Computed values

monoclinic Zn2TeS(40-1) surface in Cm, No. 8 by DFT (r2SCAN) (remark: may be polar) -> surface energy 0.5 J/m2
NaZn3GaS5 in P212121 by r2SCAN+rVV10 -> shear modulus 31 GPa, Young's modulus 80 GPa
4H-GaAs by DFT-LDA -> net moment 0.0 μB/atom
trigonal HfGaO3 in P-31m, No. 162 by DFT (r2SCAN) -> volume 15 Å³/atom
rhombohedral Mg3GeTe in R-3m, No. 166 by an optimally tuned hybrid with spin-orbit coupling -> calculated band gap 1.2 eV
beta-AlF3 by hybrid DFT (HSE06) -> calculated band gap 10.3 eV; vs lab value: AlF3 (R-3c): band gap = 11.0 eV (approximate value)
orthorhombic PtCs4Te in Pmn21, No. 31 by r2SCAN+rVV10 -> density 5.33 g/cm³, cohesive energy 2.62 eV/atom
monoclinic MgLaNaTeO6 in P21, No. 4 by DFT (PBEsol) -> energy of formation -2.3 eV/atom
tetragonal Nd3Ge2Si4N11 in P4bm, No. 100, ion: Cu, by: interstitial, directions: 1 by a search for hops corrected in HSE06 (with a learned potential, which alone relaxed some or all structures) (remark: here with no correction for the supercell's size) -> migration barrier for interstitial Cu along the easiest path, by HSE06 2.71 eV
monoclinic YCsSeS in P21/m, No. 11 by DFT (r2SCAN) -> volume 31 Å³/atom
trigonal ZrZn8Mg30O40 in P3, No. 143 by DFT (r2SCAN) -> volume 10 Å³/atom
orthorhombic Al2Mg2O5 in Pmma, No. 51 by hybrid DFT (HSE06) -> energy of formation -3.0 eV/atom